At the DFT-PBEsol level, the (101) surface of Fe2B in I4/mcm (8.0 Å film) shows a surface energy of 3.16 J/m2.

According to SevenNet-0 (machine-learned potential), a (010)-oriented Nb1 Ta1 surface in Cmmm (18.6 Å thin film) has a surface energy of 2.35 J/m2.